| crystal | symmetry | case | method | remark | total magnetic moment per atom [μ_B/atom] | lab value |
|---|---|---|---|---|---|---|
| Tl2FeCrF7 | Imma | - | r²SCAN | - | 0.65 | - |
| MnFePtNi | Pmmm | - | PBE | - | 1.81 | - |
| rock-salt CeP | - | - | PBE+D3 | - | 0.23 | - |
| HfMoTi2O8 | Cmm2 | - | SCAN | - | 0.17 | - |
| Sr2RuNbO6 | P4/mmm | - | r²SCAN | - | 0.12 | - |
| ordered MnS0.5Se0.5 | P-6m2 | P = 15 GPa | r²SCAN | - | 0.00 | - |
| LiLaVAs2 | Pmmm | spins alternating (100) planes | PBEsol | - | 0.00 | - |
| CrMn3O8 | C2/m | -1.6% axial strain in the [001] direction | PBE | - | 0.09 | - |
| TaNbCrN3 | Imm2 | - | optB88-vdW | - | 0.43 | - |
| Ba2MgNi4Ge4 | Cmcm | - | PBE | - | 0.00 | - |
| cubic NiCr2O4 | - | +4.5% (001) biaxial strain | r²SCAN | - | 0.57 | unstrained NiCr2O4 (spinel, Fd-3m): saturation moment per atom 0.043 μB |
| NiNbO4 | Immm | on the lattice of FeNbO4 | PBE+rVV10L | - | 0.00 | - |
| B2 FeRh | Pm-3m | - | optB88-vdW | - | 2.08 | saturation moment per atom 1.85 μB (CsCl-type, polycrystal, 52.0 at.% Rh; high-temperature ferromagnetic phase, extrapolated to 0 K, magnetization) |
| Co2Ni2Cu | R3m | - | LDA | - | 0.85 | - |
| gamma′-Fe4C | - | moments aligned ferromagnetically | PBEsol | - | 1.64 | - |
| Mn3Ni6InGa2 | P-3m1 | +1.2% (0001) biaxial strain | PBEsol | - | 1.02 | - |
| EuAg6In6 | Immm | - | PBE+U | - | 0.55 | - |
| AgCoP2O7 | P21 | - | PBE+U | - | 0.00 | - |
| SbNi2AlO6 | R3 | -1% (0001) biaxial strain | PBE | - | 0.00 | - |
| YNdO3 | P3m1 | P = 8 GPa | PBE | - | 0.60 | - |
| Pb2RuNbO6 | P4/mcc | - | LDA | - | 0.06 | - |
| MnCu2F6 | P21/c | - | PBE+U | - | 0.33 | - |
| ReVS2Se2 | P-6m2 | - | LDA | - | 0.00 | - |
| VNbS4 | - | atomically thin sheet | PBE | - | 0.29 | - |
| MnCu2O3 | Pmmn | - | r²SCAN | - | 0.00 | - |
| TaMn3B4O12 | R32 | - | r²SCAN | - | 0.70 | - |
| ZrCrN2 | P4/mmm | - | PBE | - | 0.76 | - |
| NiIn | P3m1 | fixed AgIn cell | PBEsol | - | 0.10 | - |
| Fe3CoPdAu | Amm2 | - | r²SCAN | - | 1.82 | - |
| Nb2WVO8 | C2/m | (100) plane strained biaxially by +1.6%, remaining dimensions unchanged | PBE | not the ground state | 0.20 | - |
| RuFe2Pd | P4/mmm | -2.4% uniaxial strain along [100], other dimensions held | PBEsol | doubtful | 0.00 | - |
| Fe2CoNiB2 | Fmm2 | - | PBE | - | 0.68 | - |